r2SCAN run on wurtzite GaN (space group P63mc), interstitial O, charge 0, Cs symmetry, atom: the defect's O, with 1 N and 2 Ga as neighbours finished: ωE (stiffest axis, all other atoms clamped) = 829 cm⁻¹, ν̃_E (intermediate-stiffness axis, all other atoms fixed) = 552 cm⁻¹, lowest principal Einstein frequency of the atom with the rest of the lattice held fixed = 183 cm⁻¹
RPBE//r2SCAN+rVV10 run on ZrO₂(-111) (monoclinic, fluorinated surface, 18.0 F/nm²), reaction Zr* + pyridine(g) → Zr(py)* (py = pyridine) at a top Zr atom (originally bonded to already come out onto the surface, 6.4 Å from its site, and has 6 F), in a rebuilt form of the surface, 1.33 nm² cell (remark: not checked against measurements; includes a rearrangement of the surface; the surface has many rebuilt forms, and lower ones may exist; the surface is metastable, as it has a lower form) finished: ΔE_rxn for the ligand-uptake step = -0.21 eV
r2SCAN+rVV10 run on monoclinic HfO₂ (P21/c) alloyed with Te at 6.25% of the metal sites, stress-free, one quasi-random Hf30Te2O64 cell finished: mass density ρ = 9.920 g/cm^3, effective polar phonon frequency = 337 cm⁻¹
ωB97M-V//r2SCAN+rVV10 run on adsorbed SiF₄ on the clean p(2×2)-reconstructed Si₀.₅Ge₀.₅(100) surface with buckled dimers, coverage 0.82 per nm², reacted: split into SiF3 (on Ge) and F (on Si), 1 Si-F bond opened (remark: the same calculation in r2SCAN+rVV10 missed its lab check; one random arrangement of the alloy; other products may be lower) finished: E_ads for reactive adsorption from the gas phase (negative if exothermic) = -1.62 eV
r2SCAN + Boltzmann transport with a constant relaxation time run on Zn₂Ca (space group Imma), r2SCAN structure, axes a < b < c (remark: this method missed its lab check on Hall coefficients for a constant mean free path; the mean Hall coefficient's sign depends on the scattering that is assumed) finished: low-field ordinary Hall constant at 295 K for a field applied along the a direction (positive if hole-like) = -1.68 ×10⁻¹⁰ m³/C, low-field Hall coefficient R0 for H ∥ b at T = 295 K = 1.64 ×10⁻¹⁰ m³/C, low-field ordinary Hall coefficient RH at 295 K for B ∥ c = 2.42 ×10⁻¹⁰ m³/C, ordinary ⟨RH⟩ (295 K, B → 0, orientation average) = 0.793 ×10⁻¹⁰ m³/C
ωB97M-V/SMD//B3LYP-D4 with no outer waters run on [Zr(C₂O₄)(OH)₃(H₂O)]⁻ anion in water, distorted octahedral, singlet, ligand bound by 2 carboxyl O; ligand, in any protonation state: oxalate finished: Wiberg bond index (WBI) for Zr–O(carboxyl) = 0.41, lowest Zr–OH WBI = 0.84, WBI_max(Zr–OH) = 0.85, WBI for the Zr–O_water bond = 0.26
r2SCAN+rVV10 run on OH-terminated amorphous SiO₂ (4.1 OH/nm²), reaction O-SiHMe(OEt)* + H2O → O-SiHMe(OH)* + EtOH (co-reactant's ligand exchange; following O-H* + SiHMe(OEt)2 → O-SiHMe(OEt)* + EtOH; the grafted Si is bonded to one O of the surface), 1.45 nm² cell (remark: one patch of a glass that a learned potential made) finished: net charge of the reacting Si atom from Bader analysis of the transition state = 3.13 e
rev-vdW-DF2 on r2SCAN+rVV10 geometries run on single Cu atom on free-standing graphene with a mono-H-terminated divacancy (4 rim atoms, one H each) (remark: not checked against measurements) finished: ΔE‡ for passage through the sheet, relative to the landing site = 0.96 eV
r2SCAN run on As-substituted Si₃Ge (P-4m2, 3.12% of Ge atoms replaced, dopant density 3.8×10²⁰ cm⁻³), ordered alloy, periodic array of neutral dopants, at the undoped r2SCAN lattice, no spin-orbit coupling (remark: not checked against measurements; the sampled k-points may miss some valleys) finished: Fermi level relative to the conduction band minimum = 0.308 eV
r2SCAN+rVV10 on rescaled rev-vdW-DF2 geometries run on single substitutional In impurity in the surface plane of Rh(110) (remark: the same calculation in rev-vdW-DF2 missed its lab check on pure metals) finished: substitution energy E_sub with InH₃ gas minus 3/2 H₂ as the In reservoir and solid Rh as the Rh reservoir = -4.18 eV, E_seg (vs. equivalent site 5.2 Å deep, negative when this site is preferred) = -1.73 eV
r2SCAN run on Ti substitution for Si at the (112)[1-10] symmetric tilt GB in C11b-type MoSi₂, substituting for Si on the boundary plane, one solute atom per 0.82 nm² (remark: not checked against measurements; the solute relaxes over 1 Å off that site) finished: E_seg vs. substitutional solute in bulk MoSi₂ (E_seg < 0: segregation favored) = -1.28 eV
r2SCAN run on amorphous indium gallium oxide with an atomic In:Ga ratio of 1:1, O atom (bonded to 4 In; 2.92 Å from the defect) at an O vacancy (charge +2; the missing O was bonded to 1 In and 2 Ga; nearest metals Ga at 1.8 Å, In at 2.3 Å, Ga at 2.7 Å, Ga at 2.8 Å and In at 3.2 Å) (remark: not checked against measurements; a learned potential made the glass; includes a lasting rearrangement of the glass; without the cell's charged background, about 0.2 eV higher per unit of positive charge; with the core hole its sign may differ) finished: O 1s BE shift (initial state only) vs. mean O BE of the defect-free film = 0.39 eV, initial-state O 1s core-level binding energy shift relative to the same atom in the defect-free structure = 0.04 eV
ωB97X-D3(BJ) run on gaseous RuH2(PF3)2⁺, doublet, rearranged, cation of: dihydridobis(trifluorophosphine)ruthenium finished: minimum internuclear distance r_min(Ru–H) = 1.604 Å, minimum internuclear distance r_min(Ru–P) = 2.310 Å
r2SCAN+rVV10 run on CH2 adsorbed on Ru(0001), with a quarter layer of O in hcp hollows (2×2), coverage 0.99 per nm², intact finished: shortest bond from adsorbate C to surface Ru = 2.04 Å, shortest bond from adsorbate H to surface Ru = 1.83 Å, largest change in C-H bond length on adsorption = 0.123 Å
RPBE run on NO on an initially clean (100) surface of TiN, coverage 0.86 per nm², intact (remark: the same calculation in r2SCAN+rVV10 missed its lab check) finished: adsorbate binding energy Eb (more negative = stronger binding) = -1.29 eV
LAK + Boltzmann transport with a constant relaxation time run on TaSe₃ (space group P2₁/m), r2SCAN structure, axes b < a < c (remark: the same calculation in r2SCAN missed its lab check on Hall coefficients for a constant mean free path; without dispersion, so weakly bound layers or chains may lie too far apart; its Fermi surface is small, so slight doping could change this greatly; the mean Hall coefficient's sign depends on the scattering that is assumed; so anisotropic that a polycrystal's value can lie far from the mean) finished: ordinary ⟨RH⟩ (295 K, B → 0, orientation average) = -53.0 ×10⁻¹⁰ m³/C